{"formula": "Al2SeS", "case": "2D form", "xc": "rSCAN", "electron affinity [eV]": 3.98}
{"formula": "Sn2SSe", "sg": "Pmc21", "case": "sheet, 4 layers", "xc": "HSE06@PBE", "remark": "doubtful", "electron affinity [eV]": 3.65}
{"formula": "monoclinic NaBS2", "sg": "P21/c, monoclinic", "case": "(110) slab, film 8.5 angstroms in thickness", "xc": "DFT (LDA)", "electron affinity [eV]": 3.19}
{"formula": "InS", "sg": "P-6m2", "case": "sheet, 3 layers", "xc": "rev-vdW-DF2", "electron affinity [eV]": 5.12}
{"formula": "rhombohedral SnCdPAs", "sg": "R3m, rhombohedral", "case": "(11-20) slab, film 8.5 angstroms in thickness", "xc": "optB88-vdW", "electron affinity [eV]": 4.73}
{"formula": "TiSn2S3Se3", "sg": "R3", "case": "sheet, 3 layers", "xc": "r2SCAN+rVV10", "remark": "doubtful", "electron affinity [eV]": 6.20}
{"formula": "MgZn5O6", "sg": "P31m", "case": "(10-10) surface, 4.9 Å film", "xc": "HSE06@PBE", "electron affinity [eV]": 4.06}
{"formula": "rhombohedral BiLiO3", "sg": "R-3c, rhombohedral", "case": "(11-20) slab, film 5.4 angstroms in thickness", "xc": "DFT-PBE", "electron affinity [eV]": 6.65}
{"formula": "orthorhombic Y2O3", "sg": "Pbcn, orthorhombic", "case": "(010) slab, film 8.7 angstroms in thickness", "xc": "DFT-PBE", "electron affinity [eV]": 2.62, "measured": "Y2O3 (Ia-3): electron affinity = 1.84 eV"}
{"formula": "monoclinic BiSbSeTe2", "sg": "P21/m, monoclinic", "case": "2D form, number of layers: 2", "xc": "DFT (LDA)", "electron affinity [eV]": 4.58}
{"formula": "orthorhombic BiLiI4", "sg": "Imma, orthorhombic", "case": "(110) slab, film 9.4 angstroms in thickness", "xc": "DFT-PBEsol", "electron affinity [eV]": 4.33}
{"formula": "trigonal HfSSe", "sg": "P3m1, trigonal", "case": "2D form, number of layers: 2", "xc": "PBE+D3(BJ)", "electron affinity [eV]": 5.08}
{"formula": "ilmenite-type NbLiO3", "sg": "R-3, rhombohedral", "case": "(0001) slab, film 18.9 angstroms in thickness", "xc": "DFT-PBEsol", "electron affinity [eV]": 2.77, "measured": "NbLiO3 (R3c): electron affinity = 1.5 eV"}
{"formula": "orthorhombic ZrO2", "sg": "Pca21, orthorhombic", "case": "(100) slab, film 10.5 angstroms in thickness", "xc": "HSE06@PBE", "electron affinity [eV]": 3.09, "measured": "ZrO2 (phase not stated): electron affinity = 2.5 eV"}
{"formula": "hexagonal BP", "sg": "P63/mmc, hexagonal", "case": "2D form, number of layers: 3", "xc": "rev-vdW-DF2", "electron affinity [eV]": 5.15}
{"formula": "trigonal Ga2NP", "sg": "P3m1, trigonal", "case": "(11-20) slab, film 3.5 angstroms in thickness", "xc": "DFT-PBEsol", "electron affinity [eV]": 3.25}
{"formula": "trigonal CuLuS2", "sg": "P3m1, trigonal", "case": "(11-20) slab, film 3.8 angstroms in thickness", "xc": "DFT-PBE", "electron affinity [eV]": 2.86}
{"formula": "orthorhombic SiSn", "sg": "Amm2, orthorhombic", "case": "(010) slab, H-terminated 8.4 Å slab", "xc": "DFT (LDA)", "electron affinity [eV]": 3.50}
{"formula": "GaInAsBi", "sg": "R3m", "case": "(11-20) surface, 6.7 Å film", "xc": "DFT-PBEsol", "electron affinity [eV]": 4.19}
{"formula": "tetragonal BaClBr", "sg": "P4/nmm, tetragonal", "case": "(100) slab, film 7.4 angstroms in thickness", "xc": "PBE0@PBE", "electron affinity [eV]": 1.72}
{"formula": "corundum-type Ga2O3", "case": "(0001) slab, film 13.4 angstroms in thickness", "xc": "DFT-PBE", "electron affinity [eV]": 4.19, "measured": "Ga2O3 (C2/m): electron affinity = 4 eV (approximate)"}
{"formula": "monoclinic ZnMgO2", "sg": "Cm, monoclinic", "case": "(010) slab, film 8.3 angstroms in thickness", "xc": "DFT (LDA)", "electron affinity [eV]": 3.55}
{"formula": "orthorhombic TlAgSe", "sg": "Pnma, orthorhombic", "case": "(010) slab, film 6.9 angstroms in thickness", "xc": "DFT-r2SCAN", "electron affinity [eV]": 3.74}
{"formula": "3C-SiC", "sg": "F-43m", "case": "(110) surface, 15.4 Å film, hydrogen-capped", "xc": "PBE0@PBE", "electron affinity [eV]": 2.81}